DFT results

Crystal, Symmetry, Case, Theory, Result, experiment
C₄CaZr, P1̄, -, PBEsol, cell length a 3.515 angstrom; b 3.902 angstrom; c-axis length 6.422 angstrom; density 3.910 g/cm³; mean nearest-neighbour (NN) spacing 1.661 angstrom; minimum distance from Zr to its nearest neighbors 2.268 angstrom, -
NaP₂Sb, Fd3̄m, -, r2SCAN, density of states N(E) averaged over approximately EF ± 0.2 eV 0.933 states/eV per atom, -
Cu₂MgS₂Se, P3m1, -, PBEsol, volume 19.7 Å³/atom, -
CdHg5S6, Pm, -, PBE, minimum distance from Hg to its nearest neighbors 2.591 angstrom; maximum first-shell Hg–neighbour separation r_max 2.597 angstrom, -
O₆TeW, P4mm, -, HSE06@PBE, calculated minimum direct band gap 3.201 eV, -
In₂O₃ (indium(III) oxide), P3₁21, "(112̄0) biaxial strain, ε∥ = +1%, ε⊥ = 0", PBE0@PBE, calculated electronic band gap 1.91 eV, "unstrained In2O3 (bixbyite, Ia-3): band gap = 2.7 eV (indirect, from optical absorption, approximate)"
TiSiO₄ (titanium orthosilicate), C2, -, PW91, hole effective mass (harmonic mean over directions) 1.576 m_e, -
HfO₈Zr₃, C2/c, -, PBE, volume 11.5 Å³/atom, -
Na2TaNbO6, R3, +3% biaxial strain in the (0001) plane, PBE, volume 12.8 Å³/atom, -
WS₂ (tungsten disulphide), -, "2D form, +4.5% uniaxial strain along the shortest lattice vector", LDA, conduction band minimum below the vacuum level 4.38 eV, -
PPbSbZn₂, P4mm, under an applied pressure of 3 GPa, r2SCAN, relative volume change -5.886 %, -
LaTh, Pm3̄m, -, PBEsol+U, calculated electronic band gap 0.00 eV, -